With MACE-MPA-0 (machine-learned potential), we obtain for the neutral P vacancy in Ga3PAs2 in P3m1 (24-atom supercell, referenced to the pure elements) a formation energy E_f of 2.6 eV.

Calculations on the neutral C vacancy (site 2 of 5) in Sn2Si4C5Ge in P3m1 (36-atom supercell, referenced to the pure elements) with PBE yield a formation energy E_f of 3.0 eV.